DFT results

formula & functional & remark & energy barrier for the surface reaction from the adsorbed initial state [eV] & transition-state energy referenced to the vapour-phase reactant [eV] \\
\hline
the reaction CH3CH2CH2N(CH3)CH3* → CH3CHCH2N(CH3)CH3* + H* on Al/Cu-terminated θ-CuAl2(101) & r2SCAN+rVV10//rev-vdW-DF2 & the same calculation in rev-vdW-DF2 missed its lab check & 1.48 & 0.09 \\